{"formula": "C at the Σ3 (112)[1-10] twin (coherent, symmetric tilt) in bcc Mo", "case": "1.37 solute atoms per nm²", "xc": "r2SCAN", "remark": "this method missed its lab check", "segregation energy from its most stable site in bulk Mo (negative if bound) (most stable site) [eV]": -1.34}